Calculated properties

Compound & System & Functional & Remark & Result \\
\hline
breakdown of Mo(C$_{2}$H$_{5}$)F$_{3}$ already adsorbed on molybdenum (110) into MoF$_{3}$* and C$_{2}$H$_{5}$* & - & optB88-vdW//rev-vdW-DF2 & this method puts whole depositions too far uphill & reaction energy (each species adsorbed separately) -0.23 eV \\
Ir(CH$_{2}$CHCH$_{2}$)$_{3}$* dissociation into Ir(CH$_{2}$CHCH$_{2}$)$_{2}$* and CH$_{2}$CHCH$_{2}$* on the Al/Ir-terminated IrAl(110) surface & - & optB88-vdW//rev-vdW-DF2 & this method puts whole depositions too far uphill; a bond is so stretched that an adsorbate may be little more than its pieces & reaction energy (each species adsorbed separately) -2.55 eV \\
the reaction Al(dmap)Cl* → AlCl* + dmap* on Al/Ni-terminated NiAl(110) & dmap: 1-dimethylamino-2-propoxide & optB88-vdW//rev-vdW-DF2 & this method puts whole depositions too far uphill & reaction energy (each species adsorbed separately) 1.08 eV \\
amorphous Si$_{3}$N$_{4}$ with 4.3×10¹⁴ cm⁻² NH$_{2}$ and 4.3×10¹⁴ cm⁻² NH & reaction C5H9O2* + H2 → tBuCOOH + H* at a full inhibitor layer of pivalic acid (bound by tBuCOOH + NH2* → C5H9O2* + NH3; 3.4 per nm²), supercell area of 1.16 nm² & ωB97M-V//r2SCAN+rVV10 & r2SCAN+rVV10 missed its lab check on layers' densities and losses; its edge-sharing tetrahedra may be unusually reactive; one patch of a glass that a learned potential made; the slab has a lower form & reaction energy (from the separated reactants to the adsorbed products) 0.24 eV; reaction energy (from the separated reactants to the separated products) 1.27 eV; desorption energy of the gaseous product 1.03 eV \\
dissociation of adsorbed MoO(NH$_{3}$)Cl into adsorbed MoO(NH$_{2}$)Cl and H on Mo/N-terminated β-Mo$_{2}$N(001) & - & RPBE//rev-vdW-DF2 & this method puts whole depositions too far uphill & reaction energy (each species adsorbed separately) -0.17 eV \\
CH$_{2}$OH* dissociation into CH$_{2}$* and OH* on the Al/Co-terminated CoAl(110) surface & - & rev-vdW-DF2 & not checked against measurements & reaction energy (each species adsorbed separately) -0.90 eV \\
the reaction CCN* → CN* + C* on Si-terminated C54-TiSi2(111) & - & RPBE//rev-vdW-DF2 & not checked against measurements; the surface itself rearranges & reaction energy (each species adsorbed separately) 0.51 eV \\
CH$_{3}$CHC* → CH$_{2}$CHC* + H* on Ni/Si-terminated NiSi(111) & - & RPBE//rev-vdW-DF2 & not checked against measurements & reaction energy (each species adsorbed separately) 0.08 eV \\
CCC* dissociation into C2* and C* on Rh(211) & - & optB88-vdW//rev-vdW-DF2 & not checked against measurements & reaction energy (each species adsorbed separately) -0.88 eV \\
the reaction Ru(tmm)(CO)2* → Ru(CO)2* + tmm* on Ru(0001) & tmm: trimethylenemethane & rev-vdW-DF2 & this method puts whole depositions too far uphill & reaction energy (each species adsorbed separately) -0.47 eV \\
amorphous SiO$_{2}$ with 4.1 OH/nm² & reaction [C2H3O2]* + Hf(OtBu)4 → OtBu* + [C2H3O2]Hf(OtBu)3 (Hf(OtBu)4 = tetrakis(tert-butoxo)hafnium) at a full inhibitor layer of acetic acid (bound by AcOH + OH* → C2H3O2* + H2O; 3.4 per nm²), supercell area of 1.45 nm² & rev-vdW-DF2//r2SCAN+rVV10 & not checked against measurements; one patch of a glass that a learned potential made; the slab has a lower form & reaction energy (from the separated reactants to the adsorbed products) -0.94 eV; reaction energy (from the separated reactants to the separated products) -0.12 eV \\
CH$_{3}$CH$_{2}$CHC* → CH$_{3}$CHCHC* + H* on Ir(211) & - & RPBE//rev-vdW-DF2 & not checked against measurements & reaction energy (each species adsorbed separately) -0.28 eV \\
amorphous MoO3 with 4.1 OH per nm² (a model of molybdenum's native oxide) & reaction O-H* + MoCl5 → O-MoCl4* + HCl at a full inhibitor layer of aniline (bound by aniline + OH* → C6H6N* + H2O; 2.7 per nm²), less one molecule per cell,, 1.46 nm² cell & optB88-vdW//r2SCAN+rVV10 & not checked against measurements; one patch of a glass that a learned potential made & reaction energy (from the separated reactants to the adsorbed products) -1.15 eV \\
(2×1)-reconstructed Si$_{0.5}$Ge$_{0.5}$(100) surface with each dimer atom terminated by one chlorine atom & etch step (*Si)2SiCl2 → the surface without it + SiCl2(g) (SiCl2 leaving; once the site has reacted with 1 Cl2), scission of the 2.33 Å bond at the Si center initially coordinated by Cl (2.04 Å), Cl (2.06 Å), Si (2.33 Å) and Si (2.33 Å), 1.22 nm² cell & HSE06-D3(BJ)//r2SCAN+rVV10 & r2SCAN+rVV10 missed its lab check on desorption; includes the strain of a crowded layer; one random arrangement of the alloy & reaction energy (to the separated products) 2.22 eV \\
the reaction CH2CO* → CHCO* + H* on W(110) & - & r2SCAN+rVV10//rev-vdW-DF2 & not checked against measurements & reaction energy (each species adsorbed separately) -0.88 eV \\
CHOH* → COH* + H* on Co/Si-terminated CoSi$_{2}$(110) & - & r2SCAN+rVV10//rev-vdW-DF2 & not checked against measurements & reaction energy (each species adsorbed separately) 0.25 eV \\
reaction CuO(iPr-amd)* → Cu(iPr-amd)* + O* on Cu(111) & iPr-amd: N,N'-diisopropylacetamidinate & rev-vdW-DF2 & this method puts whole depositions too far uphill & reaction energy (each species adsorbed separately) 0.48 eV \\
the reaction SiH2N(C(CH3)(NCH(CH3)2))(CH(CH3)2)* → iPr-amd* + SiH2* on Ni-terminated δ-Ni2Si(100) (axes b < a < c) & iPr-amd: N,N'-diisopropylacetamidinate & RPBE//rev-vdW-DF2 & not checked against measurements & reaction energy (each species adsorbed separately) 0.19 eV \\
the reaction AlBrI3* → AlBrI2* + I* on Al/Sc-terminated Al3Sc(111) & - & rev-vdW-DF2 & this method puts whole depositions too far uphill & reaction energy (each species adsorbed separately) -0.90 eV \\
Si(110) at 1 ML H coverage (one H on every top-layer Si) & reaction Si-H* + PCl3 → Si-Cl* + PHCl2, supercell area of 1.25 nm² & optB88-vdW//r2SCAN+rVV10 & not checked against measurements & reaction energy (from the separated reactants to the adsorbed products) -0.90 eV; reaction energy (from the separated reactants to the separated products) -0.55 eV; desorption energy of the gaseous product 0.35 eV \\
dissociation of adsorbed CHNH into adsorbed CNH and adsorbed H on the Ru/Si-terminated (110) surface of CsCl-type RuSi & - & r2SCAN+rVV10//rev-vdW-DF2 & not checked against measurements & reaction energy (each species adsorbed separately) 0.11 eV \\
amorphous Al$_{2}$O$_{3}$ with 7.2 OH/nm² & reaction OH* + Hacac → acac* + H2O (Hacac = acetylacetone (enol)), supercell area of 1.11 nm² & r2SCAN+rVV10 & not checked against measurements; one patch of a glass that a learned potential made; other bonds change too; the slab has a lower form & reaction energy (from the separated reactants to the adsorbed products) -1.18 eV; reaction energy (from the separated reactants to the separated products) -0.27 eV; desorption energy of the gaseous product 0.91 eV \\
clean TiN(100) surface & reaction MoCl5 → MoCl5* (between the inhibitors) at a full inhibitor layer of 1-hexyne (bound by BuCCH → C6H9* + ½ H2; 5.6 per nm²), supercell area of 1.78 nm² & r2SCAN+rVV10 & not checked against measurements; other bonds change too; the inhibitors move aside, over an unknown barrier & reaction energy (from the separated reactants to the adsorbed products) -2.47 eV \\
splitting of Ti(C₂H₅)I₃* into TiI₃* and C₂H₅* on the Al₃Ti(110) surface with aluminum as the outermost layer & - & optB88-vdW//rev-vdW-DF2 & this method puts whole depositions too far uphill & reaction energy (each species adsorbed separately) 0.04 eV \\
Co(CH$_{2}$CHCH$_{2}$)(CO)* dissociation into Co(CH$_{2}$CHCH$_{2}$)* and CO* on the Co/Si-terminated CoSi(100) surface & - & optB88-vdW//rev-vdW-DF2 & this method puts whole depositions too far uphill & reaction energy (each species adsorbed separately) -0.16 eV \\
the reaction CH3CH* → CH2CH* + H* on Si-terminated tetragonal WSi2(112) & - & RPBE//rev-vdW-DF2 & not checked against measurements; the surface itself rearranges & reaction energy (each species adsorbed separately) 0.01 eV \\
splitting of chemisorbed PH$_{3}$ into adsorbed PH$_{2}$ and a hydrogen adatom on Al-terminated RuAl(100) & - & RPBE//rev-vdW-DF2 & not checked against measurements & reaction energy (each species adsorbed separately) -0.75 eV \\
the reaction MoO2* → MoO* + O* on Si-terminated tetragonal MoSi2(112) & - & r2SCAN+rVV10//rev-vdW-DF2 & this method puts whole depositions too far uphill & reaction energy (each species adsorbed separately) 0.42 eV \\
TaN(10-11) surface reaction C$_{2}$H$_{4}$* → CH$_{2}$CH* + H* (ε phase, N-terminated slab) & - & rev-vdW-DF2 & not checked against measurements & reaction energy (each species adsorbed separately) -0.45 eV \\
a-SiOₓ (x = 1.75, Si$_{40}$O$_{70}$ model) & reaction Si-O + H2O → Si-OH + H-O of one molecule with one Si-O bond, representative scissile bond of 1.63 Å, attacked Si center 4-fold coordinated by O, departing O 2-fold by Si with a bond angle of 139° & PBE0-D3(BJ) on r2SCAN+rVV10 geometries & the same calculation in r2SCAN+rVV10 missed its lab check on reaction energies; the glass is a bond-switching model; other bonds change too & reaction energy (from the free gas and the empty glass, negative if favourable) 0.73 eV \\
clean Si(001)-2×1, strained by +1.5% in its plane & reaction C (second layer) + Si (top layer) → C (top layer) + Si (second layer) (direct exchange between the top two layers; the two bonded atoms swap places directly, with no adatom or vacancy to help), 2.44 nm² cell & RPBE//r2SCAN+rVV10 & not checked against measurements & reaction energy -0.64 eV \\
CH$_{2}$C* dissociation into CH$_{2}$* and C* on Ni(111) & - & RPBE//rev-vdW-DF2 & not checked against measurements & reaction energy (each species adsorbed separately) 1.00 eV \\